DFT results

| Formula | Space group | Functional | Result |
|---|---|---|---|
| monoclinic PSe | P2_1/c, no. 14 | a photodiode's simulation (drift-diffusion, with HSE06's gap and AMSET on r²SCAN's bands) | product of 3 dB bandwidth and QE 0.00 GHz; quantum efficiency at a wavelength of 430 nm 0.00 % |
| β-CdP2 | - | a photodiode's simulation (drift-diffusion, with HSE06's gap and AMSET on r²SCAN's bands) | product of 3 dB bandwidth and QE 0.00 GHz; quantum efficiency at a wavelength of 670 nm 0.00 % |
| monoclinic CsGeCl3 | P2_1/c, no. 14 | a photodiode's simulation (drift-diffusion, with HSE06's gap and AMSET on r²SCAN's bands) | product of 3 dB bandwidth and QE 0.00 GHz; quantum efficiency at a wavelength of 430 nm 0.00 % |
| tetragonal Ba3Bi2O6 | I4/mmm, no. 139 | a photodiode's simulation (drift-diffusion, with HSE06's gap and carriers and r²SCAN's spectrum) | product of 3 dB bandwidth and QE 0.00 GHz; quantum efficiency at a wavelength of 980 nm 0.00 % |
| hexagonal BaCeN2 | P6_3/mmc, no. 194 | a photodiode's simulation (drift-diffusion, with HSE06's gap and carriers and r²SCAN's spectrum) | product of 3 dB bandwidth and QE 0.00 GHz; quantum efficiency at a wavelength of 850 nm 0.00 % |
| SrBiO3 | P21/c | a photodiode's simulation (drift-diffusion, with HSE06's gap and AMSET on r²SCAN's bands) | product of 3 dB bandwidth and QE 0.00 GHz; quantum efficiency at a wavelength of 580 nm 0.00 % |